Simulation summary

ωB97X-D3(BJ) predicts that the product complex of the gas-phase ligand exchange Ru(acac)2(CO)2 + Al(CH3)2Cl → Ru(acac)Cl(CO)2 + Al(acac)(CH3)2 (singlet; acac: acetylacetonate) has a separation of the aluminum and oxygen atoms between which the reaction forms a bond of 1.94 Å and a MBO(Al–O) for the bond formed during the reaction of 1.02.

ωB97X-D3(BJ) predicts that the gas-phase Si(CH₃)(OCH₃)₃ + Al(CH₃)₃ ligand-exchange product complex before dissociation into Si(CH₃)₂(OCH₃)₂ and Al(CH₃O)(CH₃)₂ (singlet) has a separation of the aluminum and oxygen atoms between which the reaction forms a bond of 1.75 Å and a MBO(Al–O) for the bond formed during the reaction of 0.93.

ωB97X-D3(BJ) predicts that the HfH(CH₃O)₃ + AlH₃ → HfH₂(CH₃O)₂ + AlH₂(CH₃O) TS (ligand exchange, gas phase) (singlet path) has a r(Al–O) for the bond being formed of 2.27 Å and a Mayer bond order of the developing aluminum–oxygen bond of 0.26.

ωB97X-D3(BJ) predicts that the product complex of the gas-phase protolysis Al(CH3CH(CH3)O)(CH3)2 + CH3SH → Al(CH3S)(CH3)2 + CH3CH(CH3)OH (singlet) has a r_Al–O (bond cleaved in the reaction) of 1.99 Å, a Mayer bond order for the aluminum–oxygen bond that undergoes cleavage in the reaction of 0.47, a r_H–S (bond cleaved in the reaction) of 2.57 Å, a Mayer bond order for the hydrogen–sulfur bond that undergoes cleavage in the reaction of 0.07, a separation of the aluminum and sulfur atoms between which the reaction forms a bond of 2.24 Å and a MBO(Al–S) for the bond formed during the reaction of 1.01.

ωB97X-D3(BJ) predicts that gaseous Al(OH)(Me-amd)2⁺ (doublet, cation of: bis(N,N'-dimethylacetamidinato)(hydroxo)aluminium) has an Al–O interatomic distance of 1.708 Å, a shortest Al–N bond length (central atom to ligand) of 1.886 Å, a center-to-ligand d_max(Al–N) of 2.118 Å, a θ_min(N–Al–N) of 62 degrees, a widest N–Al–N angle of 154 degrees and a N-Al-O bond angle (min.) of 90 degrees.